Computed values

Compound	System	Functional	Remark	Result
pristine W(110)	reaction Ru(tmm)(CO)3 → C7H5O3Ru* + H* (by C-H scission; Ru(tmm)(CO)3 = tricarbonyl(trimethylenemethane)ruthenium) at a full inhibitor layer of pyridine (bound by pyridine → C5H4N* + ½ H2; 4.7 per nm²), 1.48 nm² cell	optB88-vdW//r2SCAN+rVV10	not checked against measurements; the inhibitors move aside, over an unknown barrier; the top may be a constrained point on the way into the layer	apparent barrier (transition state vs. separated reactants) 2.30 eV; E_TS(inhibited) − E_TS(uninhibited), each at its best site 6.89 eV
pristine (100) surface of TiN	reaction [C4H9S]* + MoCl5 → Cl* + [C4H9S]MoCl4 at a full inhibitor layer of butanethiol (bound by BuSH → C4H9S* + ½ H2; 5.6 per nm²), less one molecule per cell,, 1.78 nm² cell	optB88-vdW//r2SCAN+rVV10	not checked against measurements; from a constrained structure, not a true saddle; the reference layer relaxed to a lower form; the top may be a constrained point on the way into the layer	apparent barrier (transition state vs. separated reactants) -0.39 eV
amorphous Al2O3 surface with an OH density of 7.2 nm⁻²	reaction Mo(CO)6 → Mo(CO)5* + CO at a full inhibitor layer of methanesulfonic acid (bound by MeSO3H + OH* → CH3SO3* + H2O; 3.6 per nm²), less one molecule per cell,, 1.11 nm² cell	ωB97M-V//r2SCAN+rVV10	not checked against measurements; from a constrained structure, not a true saddle; one patch of a glass that a learned potential made; the slab has a lower form	apparent barrier (transition state vs. separated reactants) 0.94 eV; activation energy E_a referenced to the adsorbed state 1.77 eV
pristine Cu(111)	reaction [C4H10O3P]* + Ru(dmbd)(CO)3 → [C4H10O3P]Ru(dmbd)(CO)2* + CO (Ru(dmbd)(CO)3 = tricarbonyl(2,3-dimethylbutadiene)ruthenium) at a full inhibitor layer of butylphosphonic acid (bound by BuPO3H2 → PC4H10O3* + ½ H2; 5.4 per nm²), 1.48 nm² cell	optB88-vdW//r2SCAN+rVV10	not checked against measurements; from a constrained structure, not a true saddle	apparent barrier (transition state vs. separated reactants) 5.01 eV; activation energy E_a referenced to the adsorbed state 5.60 eV
pristine Ru(0001)	reaction [C4H9S]* + CoCp(CO)2 → C5H5* + [C4H9S]Co(CO)2 (CoCp(CO)2 = dicarbonyl(cyclopentadienyl)cobalt) at a full inhibitor layer of butanethiol (bound by BuSH → C4H9S* + ½ H2; 5.7 per nm²), 1.57 nm² cell	rev-vdW-DF2//r2SCAN+rVV10	not checked against measurements; a higher saddle may lie on the way; an inhibitor lifts off the surface, over an unknown barrier; from a constrained structure, not a true saddle; includes a rearrangement of the surface; other bonds change too; the products lie above the transition state; the top may be a constrained point on the way into the layer	apparent barrier (transition state vs. separated reactants) 1.99 eV
bare Mo(110)	reaction Mo(PhEt)2 → Mo(PhEt)* + PhEt* (Mo(PhEt)2 = bis(ethylbenzene)molybdenum) at a full inhibitor layer of butanal (bound by butanal → C4H7O* + ½ H2; 5.9 per nm²), less one molecule per cell,, 1.54 nm² cell	rev-vdW-DF2//r2SCAN+rVV10	not checked against measurements; a structure isn't fully relaxed; from a constrained structure, not a true saddle; the inhibitors move aside, over an unknown barrier	apparent barrier (transition state vs. separated reactants) 7.67 eV; activation energy E_a referenced to the adsorbed state 8.22 eV; E_TS(inhibited) − E_TS(uninhibited), each at its best site 10.57 eV
HfSiO4 glass	reaction Si-O + H2O → Si-OH + H-O of one molecule with one Si-O bond, lowest found in a search over such bonds	rev-vdW-DF2 on r2SCAN+rVV10 geometries	barely checked against measurements; a learned potential made the glass; probably about 0.2 eV too low, to judge by coupled cluster on molecules; the search is unsure in glasses with a metal; the attacked bond doesn't fully break	energy of the transition state with respect to the separated reactants (free molecule and glass) -0.18 eV
amorphous SiO2 surface with an OH density of 4.1 nm⁻²	reaction O-H* + Mo(NtBu)2(NMe2)2 → O-Mo(NtBu)2(NMe2)* + HNMe2 (Mo(NtBu)2(NMe2)2 = bis(tert-butylimido)bis(dimethylamido)molybdenum) at a full inhibitor layer of trimethoxy(propyl)silane (bound by Si(nPr)(OMe)3 + H* → SiC5H13O2* + CH4O; 2.8 per nm²), 1.45 nm² cell	ωB97M-V//r2SCAN+rVV10	not checked against measurements; from a constrained structure, not a true saddle; one patch of a glass that a learned potential made; the slab has a lower form	apparent barrier (transition state vs. separated reactants) 3.71 eV; activation energy E_a referenced to the adsorbed state 4.67 eV
amorphous HfO2 surface with an OH density of 6.7 nm⁻²	reaction O-H* + Hf(MeCp)2Me2 → O-Hf(MeCp)Me2* + MeCpH (Hf(MeCp)2Me2 = dimethylbis(methylcyclopentadienyl)hafnium) at a full inhibitor layer of (dimethylamino)trimethylsilane (bound by SiMe3(NMe2) + H* → SiC3H9* + C2H7N; 2.5 per nm²), less one molecule per cell,, 1.19 nm² cell	HSE06-D3(BJ)//r2SCAN+rVV10	not checked against measurements; one patch of a glass that a learned potential made	apparent barrier (transition state vs. separated reactants) 1.45 eV; activation energy E_a referenced to the adsorbed state 2.74 eV; E_TS(inhibited) − E_TS(uninhibited), each at its best site 1.61 eV; reaction energy with the products still adsorbed, referenced to the separated reactants -0.92 eV; reaction energy between isolated reactants and isolated products -0.31 eV
NH2/NH-terminated amorphous Si3N4 (4.3 NH2/nm², 4.3 NH/nm²)	reaction [C5H7O2]* + Hf(NO3)4 → NO3* + [C5H7O2]Hf(NO3)3 at a full inhibitor layer of acetylacetone (enol) (bound by Hacac + NH2* → C5H7O2* + NH3; 3.4 per nm²), less one molecule per cell,, 1.16 nm² cell	HSE06-D3(BJ)//r2SCAN+rVV10	not checked against measurements; from a constrained structure, not a true saddle; its edge-sharing tetrahedra may be unusually reactive; one patch of a glass that a learned potential made; the slab has a lower form	apparent barrier (transition state vs. separated reactants) 1.42 eV; activation energy E_a referenced to the adsorbed state 2.87 eV
amorphous Si4O5N2	reaction Si-N + HF → Si-F + H-N of one molecule with one Si-N bond, at one 1.73 Å bond picked as typical, with the attacked Si bonded to 2 O and 2 N, and the leaving N to 3 Si at angles of 131° and 131° to the bond	rev-vdW-DF2 on r2SCAN+rVV10 geometries	barely checked against measurements; a learned potential made the glass; probably about 0.2 eV too low, to judge by coupled cluster on molecules; the highest of 2 saddles; the attacked bond doesn't fully break; a higher saddle may lie on the way	energy of the transition state with respect to the separated reactants (free molecule and glass) 0.86 eV; E_act with respect to the molecule's most favorable state next to the bond 1.30 eV